Computed values

With PBE, we obtain for Ni4SiGe3 (Pm) (+2% biaxial strain in the (001) plane) a DOS near E_F (about ±0.2 eV) of 0.293 states/eV per atom and a mean biaxial stress (tension positive) of 4.310 GPa.
Calculations on niobium(IV) oxide (NbO2) (#136) (fixed VO2 cell) with PBE yield a DOS near E_F (about ±0.2 eV) of 0.508 states/eV per atom.
With AM05, we obtain for MoNiCuAl (Pmmm) (+1% biaxial strain in the (001) plane, other dimensions held) a DOS near E_F (about ±0.2 eV) of 1.072 states/eV per atom and a ⟨v_F⟩ of 2.495 10⁵ m/s.
Calculations on Ni2AlAs (#26) with r2SCAN+rVV10 yield a DOS near E_F (about ±0.2 eV) of 0.323 states/eV per atom.